{"formula": "bare Mo(110)", "case": "surface Mo atom (bonded to 10 Mo, and to N and Si of the adsorbate; 0.1 Å above the adsorbate-free surface's top heavy atom) beside reacted SiMe2(NMe2)2 (split into C5H15N2Si (on Mo) and CH3 (on Mo)), coverage 0.89 per nm²", "xc": "PBEsol ΔSCF on r²SCAN+rVV10 geometries", "remark": "its lab check passed, but had no case like this; other products may be lower", "core-level Mo 3d5/2 binding energy (from the Fermi level, calibrated to one measured line) [eV]": 227.81, "core-level Mo 3d5/2 binding-energy shift (relative to the substrate's own line) [eV]": -0.09}